Calculated properties

A vacancy of Al in alpha-Al2O3 (R-3c) (charge -1, spin 1, about C1 symmetry, nucleus: Al with 6 O at 1.84 to 1.99 Å, 1.87 Å from the atom with the most spin, mean of 2 alike) was studied in HSE06, where its quadrupole coupling constant CQ(²⁷Al) equals -2.12 MHz, its electric field gradient asymmetry parameter equals 0.42, its site spin magnetisation (Voronoi-cell integration) equals -0.004 electrons, its spin-up minus spin-down s occupation in the atom's PAW sphere equals -0.002 electrons and its p contribution to the site's PAW-sphere spin magnetisation equals -0.004 electrons.